At the HISS level, monoclinic CoCu2Al4(010) surface (space group No. 8) (5.5 Å film) shows a net moment of 0.22 μB/atom. According to LDA, cubic ordered NbW0.5Mo0.5(110) surface (space group No. 225) (6.8 Å film) has a density of states within about 0.2 eV of the Fermi level of 1.125 states/eV per atom.